Calculations on BaSc2S4 in No. 62 with r²SCAN yield a C11 of 123 GPa, a C12 of 37.0 GPa, a C13 of 48.1 GPa, a C22 of 131 GPa, a C23 of 52.0 GPa and a C33 of 124 GPa.

With r²SCAN, we obtain for Sc8SnS4 in No. 87 a C16 of 18.5 GPa.

Calculations on BiCrSnO6 in No. 102 with r2SCAN+U yield a C11 of 235 GPa, a C12 of 165 GPa, a C13 of 137 GPa, a C33 of 411 GPa, a C44 of 95.1 GPa and a C66 of 194 GPa.

Calculations on K2PrCl5 in No. 62 with r2SCAN+rVV10 yield a C44 of 18.9 GPa, a C55 of 10.1 GPa and a C66 of 15.8 GPa.

With r²SCAN, we obtain for Na2Mo3Te3O16 in No. 5 a C44 of 20.1 GPa, a C55 of 27.1 GPa, a C66 of 26.4 GPa, a C15 of -6.2 GPa, a C25 of 2.0 GPa and a C35 of -2.0 GPa.

Calculations on vacancy-ordered double perovskite Cs2SnCl6 in No. 225 with r2SCAN+rVV10 yield a C11 of 23.4 GPa, a C12 of 11.5 GPa and a C44 of 10.9 GPa.

With r²SCAN, we obtain for BaAgSeF in No. 129 a C11 of 97.9 GPa, a C12 of 28.8 GPa, a C13 of 41.4 GPa, a C33 of 61.9 GPa, a C44 of 29.4 GPa and a C66 of 19.9 GPa.

Calculations on Rh3Sn4 in C2/m with r²SCAN yield a C11 of 171 GPa, a C12 of 102 GPa, a C13 of 95.5 GPa, a C22 of 173 GPa, a C23 of 95.7 GPa and a C33 of 200 GPa.

With r²SCAN, we obtain for ThWB4 in No. 65 a C11 of 496 GPa, a C12 of 83.2 GPa, a C13 of 140 GPa, a C22 of 488 GPa, a C23 of 134 GPa and a C33 of 417 GPa.

Calculations on AcAgOS in P4/nmm with r²SCAN yield a C11 of 148 GPa, a C12 of 47.0 GPa, a C13 of 52.1 GPa, a C33 of 89.3 GPa, a C44 of 33.0 GPa and a C66 of 42.4 GPa.

Calculations on YMgZn11 in No. 12 with r²SCAN yield a C46 of -0.7 GPa.

With r²SCAN, we obtain for Rh3Si2 in P-3m1 a C11 of 373 GPa, a C12 of 164 GPa, a C13 of 173 GPa, a C33 of 284 GPa, a C44 of 121 GPa and a C14 of -29.9 GPa.

Calculations on CsPbBrCl2 in No. 127 with r2SCAN+rVV10 yield a C11 of 33.8 GPa, a C12 of 19.7 GPa, a C13 of 13.5 GPa, a C33 of 62.2 GPa, a C44 of 6.1 GPa and a C66 of 14.2 GPa.

With r²SCAN, we obtain for Hf2NiPdCu2Al2 in P-4m2 a C11 of 236 GPa, a C12 of 104 GPa, a C13 of 141 GPa, a C33 of 199 GPa, a C44 of 63.7 GPa and a C66 of 32.3 GPa.

Calculations on La5Ru2 in No. 15 with r²SCAN yield a C11 of 56.6 GPa, a C12 of 30.4 GPa, a C13 of 25.9 GPa, a C22 of 59.7 GPa, a C23 of 32.4 GPa and a C33 of 68.3 GPa.

With r²SCAN, we obtain for CaRhGe in No. 129 a C11 of 157 GPa, a C12 of 56.9 GPa, a C13 of 46.3 GPa, a C33 of 89.0 GPa, a C44 of 40.1 GPa and a C66 of 84.2 GPa.